Calculated properties

## AuIn in Pnma, [100] axis strained by +3.6%, remaining dimensions unchanged
HSE06 results
remark: doubtful
energy relative to the unstrained cell: 7.192 meV/atom

## SiCl3 in R-3, (0001)-plane biaxial strain: -0.8%
rev-vdW-DF2 results
energy relative to the unstrained cell: 0.513 meV/atom
mean in-plane stress, positive in tension: -0.194 GPa

## rhombohedral Bi2Te3 in R-3m, [0001] axis strained by +2.4%, remaining dimensions unchanged
GFN1-xTB (tight binding) results
energy relative to the unstrained cell: 3.696 meV/atom
uniaxial stress, positive in tension: 1.390 GPa

## Fe6GaTl in P4/mmm, (001) in-plane biaxial strain of +1.5%, no out-of-plane cell relaxation
PBEsol results
energy relative to the unstrained cell: 6.149 meV/atom
mean in-plane stress, positive in tension: 5.298 GPa

## MnCu3Zn4 in P4/mmm, -0.75% biaxial strain in the (100) plane
r2SCAN results
remark: doubtful
energy relative to the unstrained cell: 0.742 meV/atom
mean in-plane stress, positive in tension: -1.173 GPa

## NiAl3 in Pmmm, (001)-plane biaxial strain: +1.6%
SCAN results
remark: doubtful
energy relative to the unstrained cell: 2.326 meV/atom

## B4N2PSb in Cm, (100)-plane biaxial strain: -1%
r2SCAN+rVV10 results
remark: doubtful
energy relative to the unstrained cell: 2.944 meV/atom

## ScTiPd6 in P4/mmm, +2% biaxial strain in the (001) plane, other dimensions held
OFR2 results
energy relative to the unstrained cell: 13.61 meV/atom
mean in-plane stress, positive in tension: 7.044 GPa

## Cr3PtAu4 in P2/m, [100] axis strained by +2.4%, remaining dimensions unchanged
PET-OMat-S (machine-learned potential) results
energy relative to the unstrained cell: 6.223 meV/atom
uniaxial stress, positive in tension: 4.740 GPa

## CaSb in P63/mmc, (0001)-plane biaxial strain: +1.5%
PET-OMat-S (machine-learned potential) results
energy relative to the unstrained cell: 4.306 meV/atom
mean in-plane stress, positive in tension: 1.271 GPa

## ScPb2TaO6 in P4/mbm, [100] axis strained by -3%, remaining dimensions unchanged
r2SCAN results
energy relative to the unstrained cell: 12.27 meV/atom
uniaxial stress, positive in tension: -9.520 GPa

## HfZr4N5 in I4/mmm, (001)-plane biaxial strain: -2.4%
PET-MAD-S 1.6 (machine-learned potential) results
energy relative to the unstrained cell: 25.40 meV/atom
mean in-plane stress, positive in tension: -14.98 GPa

## Hf2Ni2AlAs in I-42d, -1% uniaxial strain along [001]
MACE-MPA-0 (machine-learned potential) results
energy relative to the unstrained cell: 0.871 meV/atom
uniaxial stress, positive in tension: -1.662 GPa

## ZrIr7 in Fm-3m, uniaxial [110] strain of +2%
PET-OMat-S (machine-learned potential) results
energy relative to the unstrained cell: 8.097 meV/atom
uniaxial stress, positive in tension: 8.441 GPa

## B2 HfRu in Pm-3m, +1.5% uniaxial strain along [111]
PET-MAD-S 1.6 (machine-learned potential) results
energy relative to the unstrained cell: 1.798 meV/atom
uniaxial stress, positive in tension: 2.316 GPa

## CsRbBrI in P4/mmm, [100] axis strained by -3%, remaining dimensions unchanged
PET-OMAD-S (machine-learned potential) results
energy relative to the unstrained cell: 2.547 meV/atom
uniaxial stress, positive in tension: -0.557 GPa

## W2S2SeTe in P3m1, (0001) in-plane biaxial strain of -3%, no out-of-plane cell relaxation
MACE-MPA-0+D3(BJ) (machine-learned potential) results
energy relative to the unstrained cell: 26.50 meV/atom
mean in-plane stress, positive in tension: -7.531 GPa

## BaCu2S2 in I4/mmm, +1.5% uniaxial strain along [110]
r2SCAN results
energy relative to the unstrained cell: 0.759 meV/atom
uniaxial stress, positive in tension: 0.931 GPa

## As2O3 in R3m, [1-100] axis strained by -3%, remaining dimensions unchanged
PET-OMat-S+D3(BJ) (machine-learned potential) results
energy relative to the unstrained cell: 7.215 meV/atom
uniaxial stress, positive in tension: -4.355 GPa

## BaCu2O2 in I41/amd, +3% uniaxial strain along [001], other dimensions held
r2SCAN results
energy relative to the unstrained cell: 6.017 meV/atom
uniaxial stress, positive in tension: 3.960 GPa

## Hf4MoWPb2 in P4/mmm, (100)-plane biaxial strain: +3%
PBEsol results
remark: doubtful
energy relative to the unstrained cell: 14.29 meV/atom

## GaAs5Se6Te3 in P3m1, (0001)-plane biaxial strain: +3%
r2SCAN+D3(BJ) results
energy relative to the unstrained cell: 14.09 meV/atom
mean in-plane stress, positive in tension: 2.997 GPa

## Ga3AlPAs3 in Pmm2, uniaxial [100] strain of -3%
PET-OMat-S (machine-learned potential) results
energy relative to the unstrained cell: 7.353 meV/atom
uniaxial stress, positive in tension: -3.485 GPa

## HgZn4S2Te3 in R3m, -0.5% biaxial strain in the (0001) plane
Stillinger-Weber (force field) results
energy relative to the unstrained cell: 0.621 meV/atom
mean in-plane stress, positive in tension: -0.787 GPa

## rocksalt ScN, (110)-plane biaxial strain: +1.5%
r2SCAN results
energy relative to the unstrained cell: 7.767 meV/atom
mean in-plane stress, positive in tension: 7.120 GPa

## Sr3MoO6 in P21/c, (100) in-plane biaxial strain of +2%, no out-of-plane cell relaxation
r2SCAN results
energy relative to the unstrained cell: 8.441 meV/atom
mean in-plane stress, positive in tension: 4.693 GPa

## Ga7P4Sb3 in R3m, (11-20)-plane biaxial strain: -1.5%
r2SCAN results
energy relative to the unstrained cell: 5.087 meV/atom
mean in-plane stress, positive in tension: -2.292 GPa

## C4H10Cl2N10Zn in C2/c, (001)-plane biaxial strain: +1.2%
rVV10 results
energy relative to the unstrained cell: 0.261 meV/atom
mean in-plane stress, positive in tension: 0.310 GPa

## PbGe2Si5 in Pmm2, -1.2% uniaxial strain along [001]
PET-OMAD-S (machine-learned potential) results
energy relative to the unstrained cell: 0.756 meV/atom
uniaxial stress, positive in tension: -0.847 GPa

## Fe5PtPd3Ni in P4mm, -1.5% biaxial strain in the (100) plane, other dimensions held
SevenNet-l3i5 (machine-learned potential) results
energy relative to the unstrained cell: 6.110 meV/atom
mean in-plane stress, positive in tension: -5.011 GPa

## PdSn3 in Pmmn, -1% biaxial strain in the (001) plane
MACE-MPA-0 (machine-learned potential) results
energy relative to the unstrained cell: 0.935 meV/atom
mean in-plane stress, positive in tension: -0.635 GPa

## YScN2 in C2, (010)-plane biaxial strain: +2%
PBEsol results
energy relative to the unstrained cell: 12.53 meV/atom
mean in-plane stress, positive in tension: 7.814 GPa